First-principles data

When the reaction C6H13S* + H* → HexSH at a full inhibitor layer of hexanethiol (bound by HexSH + OH* → C6H13S* + H2O; 4.5 per nm²) on amorphous Al2O3 surface bearing 7.2 OH groups per nm² (1.11 nm² cell) is calculated with r2SCAN+rVV10 (remark: one patch of a glass that a learned potential made; the slab has a lower form), the Bader charge of the reacting Al atom at the transition state is 2.56 e, the Bader charge of the reacting O atom at the transition state is -1.60 e, the Bader charge of the reacting H atom at the transition state is 0.42 e and the Bader charge of the reacting S atom at the transition state is -0.62 e.